Simulation summary

According to HSE, NaMnSb (P4/nmm) (-0.5% uniaxial strain along [100]) has a calculated Eg of 1.70 eV.

According to GGA-PBEsol, α-Bi (+3% uniaxial deformation along [1-100], cell otherwise fixed) has a calculated Eg of 0.00 eV. Experiment gives unstrained Bi (R-3m) a smallest direct gap of 0.01 eV (semimetal, gap at L point, approximate).

At the MS-PBEl level, SrLaAuGa (F-43m) (on the lattice of CaLaAuGa) shows a calculated Eg of 0.00 eV.

At the HSE level, chalcopyrite CuBSe2 (I-42d) shows a calculated Eg of 2.42 eV.

According to HSE12s, BaCaAuBi (F-43m) has a calculated Eg of 0.60 eV.

At the PBE0 level, Al2PSb (Pmc21) shows a calculated Eg of 2.11 eV.

According to SCAN, Cu2Ag (Fd-3m) has a calculated Eg of 0.00 eV.

According to GGA-PBEsol, YAgTeSe (Cmm2) has a calculated Eg of 0.71 eV.

According to LDA, ordered Rb0.5K1.5ZnAsH (Pm) (-3.6% uniaxial deformation along [001], cell otherwise fixed) has a calculated Eg of 1.62 eV.

At the r²SCAN level, Ge2Sn5Si (Cmm2) shows a calculated Eg of 0.00 eV.

At the LDA level, Ca2Au2PBi (P3m1) (at 4 GPa) shows a calculated Eg of 0.00 eV.

At the r²SCAN level, TaTiSb (P4/nmm) shows a calculated Eg of 0.00 eV.

At the HSE level, V5Ru (Cmmm) ((100)-plane biaxial strain: +0.75%) shows a calculated Eg of 0.00 eV.

According to HSE, InGa2P3 (P3m1) ((0001)-plane biaxial strain: +1.6%) has a calculated Eg of 1.74 eV.

According to HSE, ordered Hf0.75Zr0.25O2 (I-42m) has a calculated Eg of 6.14 eV.

According to rSCAN, B2NP (P3m1) has a calculated Eg of 0.54 eV.